DFT-PBE predicts that Ga substituting for Si (site 1 of 2) in Ge3Si2C [P3m1, #156] (1-in-8 replacement) has a lattice constant a of 3.741 Å, a lattice constant c of 9.339 Å and a change in volume per atom of 0.457 %.
DFT-PBE predicts that neutral antisite Te on the Bi sublattice in a sheet of BiSbTe3 (supercell size: 20 atoms, reference: pure elements) has a formation energy of 1.2 eV.
DFT-PBEsol gives Hf substituting for Zr in ZrTi2N3 [P-3m1, #164] (1-in-4 replacement) a density of states within about 0.4 eV of the Fermi level of 0.371 states/eV per atom.
PBE+D3(BJ) gives a nanosheet of ordered MoVSe1.5Te2.5 [Pm, #6] (layer number N = 1) a mean distance to the nearest neighbour of 2.622 Å, a height between the outermost atoms of 10.37 Å, a lattice constant a of 3.307 Å and a lattice constant b of 6.172 Å.
DFT-HSE06 gives an ordered AlP0.8As0.2(100) slab [I-4, #82] (13.2 Å thick) an ionization potential of 5.5 eV.
DFT-PBE predicts that MgCuO3 [R-3, #148] has a theoretical band gap of 0.0 eV.
revPBE predicts that a nanosheet of vanadium(III) chloride [R-3, #148] (layer number N = 1) has a net magnetic moment of 0.5 μB per atom.
PET-OMat-S (machine-learned potential) predicts that Zn2CdHg3S3Te3 [Cm] has a formation energy of -0.3 eV per atom.
DFT-PBEsol predicts that S substituting for N in Hf4C3N [Cmmm, #65] (1-in-4 replacement) has a substitution energy of 1.9 eV.
DFT-PBE predicts that B substituting for C in Si4C3Ge [P-43m] (1 in 12) has a substitution energy of 0.1 eV.
TPSS predicts that GeBiSbTe4 [R3m, #160] has a hole mass (harmonic mean over directions) of 0.138 m_e.
DFT-r2SCAN gives a neutral Sn vacancy (next to 3 Si and 1 Sn) in ordered Sn0.375Si0.625 [Cmm2, #35] (32-atom simulation cell) a mean outward shift of the defect site's first shell of neighbours of -0.369 Å and a largest shift of a host atom of 0.716 Å.